At the HISS level, the La-H pair (La_Hf–H_i) in m-hafnium(IV) oxide (net spin 1 μB at charge -1 and 0 μB at charge -2, in a metastable form at charge -1) (remark: one charge is never the lowest (negative U); the host also self-traps holes; such barriers missed their lab check, and real ones can be far lower) shows a Marcus barrier height for hole trapping at the defect with charge -2 of 0.16 eV.
According to DD-r²SCAN, substitutional As on the Si site (As_Si) in beta-trisilicon tetranitride (net spin 0 μB at charge -1 and 1 μB at charge -2) (remark: it has rearranged away from the named sites; one charge is never the lowest (negative U); the carrier changes its orbital on the way; such barriers missed their lab check, and real ones can be far lower) has a non-radiative electron-capture barrier by Marcus theory, starting from charge state -1 of 0.01 eV and a Marcus barrier height for hole trapping at the defect with charge -2 of 2.15 eV.
According to HSE06, Ir on Al's site in alpha-Al2O3 [R-3c] (net spin 2 μB at charge +2 and 1 μB at charge +1) (remark: such barriers missed their lab check, and real ones can be far lower) has a Marcus barrier height for hole trapping at the defect with charge +1 of 0.00 eV.
According to DD-r²SCAN, Te at a substitutional site (Te_Si) in diamond cubic elemental silicon [#227] (net spin 0 μB at charge +2 and 1 μB at charge +1) (remark: such barriers missed their lab check, and real ones can be far lower) has a non-radiative electron-capture barrier by Marcus theory, starting from charge state +2 of 1.70 eV.